AuZn (I4$_1$/amd, tetragonal) by r²SCAN → unscreened Drude plasma frequency ħω_p 7.51 eV, minimum Drude plasma frequency over polarization directions 5.58 eV, plasmonic quality factor −ε$_1$/ε$_2$ at 633 nm 0.86, solar-weighted absorptance of an optically thick sample 27 %, light transmittance τ$_v$ of a 10 nm layer 19 %, hyperbolic spectral bandwidth Δ(ħω) 0.04 eV
Hf3CoRu2 (P4/mmm) by r²SCAN → calculated band gap 0.00 eV
V$_{12}$CuGe$_3$ (Pmmm, orthorhombic) by r²SCAN → elastic modulus c$_{44}$ 65.8 GPa, elastic modulus c$_{55}$ 75.1 GPa, elastic modulus c$_{66}$ 67.1 GPa
Sr$_2$MgCu$_2$ (P4/mbm, tetragonal) by r²SCAN → elastic modulus c$_{11}$ 37.1 GPa, elastic modulus c$_{12}$ 32.2 GPa, elastic modulus c$_{13}$ 26.1 GPa, elastic modulus c$_{33}$ 50.3 GPa, elastic modulus c$_{44}$ 24.0 GPa, elastic modulus c$_{66}$ 23.2 GPa
V$_{12}$PtSn$_3$ (Pmmm, orthorhombic) by r²SCAN → Sn 5p orbital occupancy per atom 3.3, barycentre of the filled part of the Sn 5p band referenced to the Fermi energy -3.50 eV
Y2Pt4GaGe3 (P-4m2) by r²SCAN → reflectance at a wavelength of 450 nm 41 %, reflectance at a wavelength of 550 nm 44 %, reflectance at a wavelength of 633 nm 53 %, reflectance at a wavelength of 650 nm 54 %
hexagonal close-packed lanthanum by r²SCAN → log-log slope of magnetic moment versus volume 2.61, modulus of hydrostatic compression 21.5 GPa [measured: La (dhcp, P63/mmc): bulk modulus = 24.3 GPa]
La$_3$Al$_2$TiO$_9$ (C2/m, monoclinic) by r2SCAN+U → average net Bader charge per La atom 2.14 e, average net Bader charge per Al atom 2.59 e, average net Bader charge per Ti atom 2.05 e, average net Bader charge per O atom -1.52 e
FrRhF$_4$ (C2/c, monoclinic) by r²SCAN → hole effective mass along the b axis 4.1 mₑ, hole effective mass along c 4.2 mₑ, hole effective mass perpendicular to the bc plane 10 mₑ
Ni$_8$IrS$_8$ (Fm$\bar{3}$m, cubic) by r²SCAN → bulk modulus B 138 GPa
Ba$_2$VO$_4$ (I4/mmm, tetragonal) by r2SCAN+U shifted to the HSE06 gap → refractive index n (λ → ∞) 2.11, optical dielectric constant 4.44, refractive index n (λ = 589 nm) 2.17, long-wavelength birefringence 0.138, optical birefringence at 589 nm 0.153, V-number 23
Ag$_2$MgGeS$_4$ (I$\bar{4}$, tetragonal) by r²SCAN → ab-plane effective electron mass 0.24 mₑ, electron effective mass along c 0.24 mₑ